Simulation summary

Crystal, Space group, Theory, Result
Cs2Na4CuAgO4, Cmmm, r2SCAN, median energy of optical transitions 6.077 eV; CsNa2CuO2–CsNa2AgO2 mixing energy (I4/mmm endmembers as reference) 3.235 meV/atom
KAlS2, "C2/c, monoclinic", HSE06+BSE, median energy of optical transitions 6.862 eV
delafossite AgAlO2, "R-3m, rhombohedral", BEEF-vdW, median energy of optical transitions 4.770 eV
La2W3O12, C2/c, LAK, median energy of optical transitions 8.661 eV